formula  symmetry  system  functional  smallest vertical quasi-particle gap at the G₀W₀ level with an r²SCAN reference [eV]  minimum direct gap minus fundamental gap from G0W0 on top of r2SCAN [eV]
Rb2PbO2  #2  start: r²SCAN  G₀W₀@r²SCAN  3.50  0.00
Sr3Ga2O6  #139  start: r²SCAN  G₀W₀@r²SCAN  4.17  0.74
scandium carbodiimide  #167  start: r²SCAN  G₀W₀@r²SCAN  5.65  0.08
MgCd2Se2S  #36  start: r²SCAN  G₀W₀@r²SCAN  2.90  0.00
Zn2SnGeP4  #82  start: r²SCAN  G₀W₀@r²SCAN  2.01  0.07
GaAlS3  Cc  start: r²SCAN  G₀W₀@r²SCAN  3.94  0.00
phenacite-type trigermanium tetranitride  -  start: r²SCAN  G₀W₀@r²SCAN  4.13  0.00